First-principles data

[ωB97M-V//ωB97X-D3(BJ)] gas-phase ligand exchange Rh(C2H4)2(acac) + Si2H6 → RhH(C2H4)2 + CH3C(O)CHC(CH3)OSiH2SiH3, acac: acetylacetonate (remark: not checked against measurements; the saddle lies below the separated products): activation enthalpy ΔH‡ at 298 K for the singlet pathway from isolated reactants = 83.5 kJ/mol
[r2SCAN-D4//ωB97X-D3(BJ)] gas-phase abstraction W((CH3)3CN)2(N(CH3)2)2 + CH3 → W(CH3C(CH2)(CH3)N)((CH3)3CN)(N(CH3)2)2 + CH4 (remark: the same calculation in ωB97M-V missed its lab check on activation energies): enthalpic barrier at 298 K from infinitely separated reactants along the doublet reaction path = 34.7 kJ/mol
[PW6B95-D3(BJ)//ωB97X-D3(BJ)] the gas-phase protolysis Ru(CH3)Cp(CO)2 + CH3CH2OH → Ru(CH3CH2O)Cp(CO)2 + CH4 (remark: the same calculation in ωB97M-V missed its lab check on activation energies): activation enthalpy ΔH‡ at 298 K for the singlet pathway from isolated reactants = 201.9 kJ/mol
[ωB97M-V//ωB97X-D3(BJ)] gas-phase formation of Hf(CH3O)3Cl and HCl from Hf(CH3O)2Cl2 and CH3OH by protonolysis (remark: this method missed its lab check on activation energies; the saddle lies below the separated products): activation enthalpy ΔH‡ at 298 K for the singlet pathway from isolated reactants = 8.6 kJ/mol
[ωB97M-V//ωB97X-D3(BJ)] vapor-phase conversion of Ga(CH3)3 to Ga(CH3C(O)O)(CH3)2 by protonolysis with CH3C(O)OH (byproduct CH4) (remark: this method missed its lab check on activation energies): activation enthalpy ΔH‡ at 298 K for the singlet pathway from isolated reactants = -30.6 kJ/mol
[PBE0-D3(BJ)//ωB97X-D3(BJ)] formation of SiHBrClSiBr3 from SiBr4 and SiHCl via gas-phase insertion (remark: the same calculation in ωB97M-V missed its lab check on activation energies): activation enthalpy ΔH‡ at 298 K for the singlet pathway from isolated reactants = -16.2 kJ/mol
[r2SCAN-D4//ωB97X-D3(BJ)] gas-phase formation of WO2(CH3O)2 and HCl from WO2(CH3O)Cl and CH3OH by protonolysis (remark: the same calculation in ωB97M-V missed its lab check on activation energies; the saddle lies below the separated products): activation enthalpy ΔH‡ at 298 K for the singlet pathway from isolated reactants = 5.8 kJ/mol
[ωB97M-V//ωB97X-D3(BJ)] gas-phase formation of SiH3OCH2CH3 and HN(CH3)2 from SiH3N(CH3)2 and CH3CH2OH by protonolysis (remark: this method missed its lab check on activation energies): activation enthalpy ΔH‡ at 298 K for the singlet pathway from isolated reactants = 51.2 kJ/mol
[PW6B95-D3(BJ)//ωB97X-D3(BJ)] the gas-phase oxidative addition Rh(acac)(cod) + CH3OH → RhH(CH3O)(acac)(cod), acac: acetylacetonate, cod: 1,5-cyclooctadiene (remark: the same calculation in ωB97M-V missed its lab check on activation energies): activation enthalpy ΔH‡ at 298 K for the singlet pathway from isolated reactants = 166.0 kJ/mol
[r2SCAN-D4//ωB97X-D3(BJ)] the gas-phase protolysis RuCl4 + HCOOH → Ru(HCOO)Cl3 + HCl (remark: the same calculation in ωB97M-V missed its lab check on activation energies; a ground state's spin is unsure): activation enthalpy ΔH‡ at 298 K for the singlet pathway from isolated reactants = 38.0 kJ/mol
[PW6B95-D3(BJ)//ωB97X-D3(BJ)] the gas-phase abstraction MoH2(EtCp)2 + H → MoH2(cyclo[C(CHCH3)CHCHCHCH])(EtCp) + H2 (remark: the same calculation in ωB97M-V missed its lab check on activation energies): enthalpic barrier at 298 K from infinitely separated reactants along the doublet reaction path = 15.1 kJ/mol
[PBE0-D3(BJ)//ωB97X-D3(BJ)] the gas-phase protolysis WCl6 + HBr → WBrCl5 + HCl (remark: the same calculation in ωB97M-V missed its lab check on activation energies): activation enthalpy ΔH‡ at 298 K for the singlet pathway from isolated reactants = 106.8 kJ/mol